compound  system  theory  remark  result
hydroxylated anatase TiO2(001) surface (4.7 terminal OH/nm²)  surface Ti atom (bonded to 6 O; 1.5 Å below the adsorbate-free surface's top heavy atom) beside intact adsorbed Hf(OMe)4, adsorbate coverage of 0.78 per nm²  PBEsol ΔSCF on r2SCAN+rVV10 geometries  its lab check passed, but had no case like this; the real surface's full reconstruction is left out; less sure for a transition metal in a compound  Ti 2p3/2 core-level shift with respect to the substrate line -0.03 eV
clean Ir(111) surface  Ti atom (bonded to 4 Br, and to 4 Ir of the surface) of intact adsorbed TiBr4, adsorbate coverage of 0.98 per nm²  r2SCAN ΔSCF on r2SCAN+rVV10 geometries  not checked against measurements; less sure for a transition metal in a compound  E_B(Ti 2p3/2) + Φ(adsorbate-free surface) − E_B(Ti 2p3/2 of Ti bonded to 4 Br in gas-phase TiBr4) -3.47 eV; initial-state Ti 2p3/2 binding energy shift (vs. Ti bound to 4 Br in gaseous TiBr4, work function of the adsorbate-free surface added) -0.55 eV; final-state (FS) term of the Ti 2p3/2 CLS (ref. Ti bound to 4 Br in TiBr4 gas, adsorbate-free surface WF added) -2.92 eV
pristine (001) facet of C54-type TiSi2  surface Ti atom (bonded to 8 Si, and to Cl of the adsorbate; 0.1 Å above the adsorbate-free surface's top heavy atom; one of 2 alike) beside reacted MoCl5 (split into Cl3Mo (on Si and Ti) and 2 × Cl (on Ti)), adsorbate coverage of 0.64 per nm²  r2SCAN ΔSCF on r2SCAN+rVV10 geometries  its lab check passed, but had no case like this; the thin slab distorts; the surface is metastable, as it has a lower form; may be in another magnetic state; other products may be lower  Ti 2p3/2 core-level shift with respect to the substrate line 0.72 eV; Ti 2p3/2 initial-state shift vs. the substrate line 1.14 eV; Ti 2p3/2 final-state shift vs. the substrate line -0.42 eV
bare TiN(100)  surface Ti atom (bonded to 5 N, and to I of the adsorbate; level with the adsorbate-free surface's top heavy atom; one of 4 alike) beside intact adsorbed SiI4, coverage 0.86 per nm²  PBEsol ΔSCF on r2SCAN+rVV10 geometries  its lab check passed, but had no case like this; partly dissociated, with a bond stretched by over 18%; at best metastable, as a reacted form is lower  Ti 2p3/2 core-level shift with respect to the substrate line 0.26 eV
clean Ru(0001) surface  Ti atom (bonded to 4 F, and to Ru of the surface) of intact adsorbed TiF4, adsorbate coverage of 0.99 per nm²  RPBE ΔSCF on r2SCAN+rVV10 geometries  not checked against measurements; less sure for a transition metal in a compound  E_B(Ti 2p3/2) + Φ(adsorbate-free surface) − E_B(Ti 2p3/2 of Ti bonded to 4 F in gas-phase TiF4) -6.34 eV